First-principles data

Task: estimate the HSE06 result for the Zr-Mo-Pd compound Zr4MoPd (No. 123) (remark: doubtful: it includes the strain energy of another functional's geometry).
Answer: heat of formation -0.2 eV per atom

Q: What does r2SCAN+D3(BJ) give for BaIr2BAs (I4mm)?
A: The heat of formation is -0.7 eV per atom.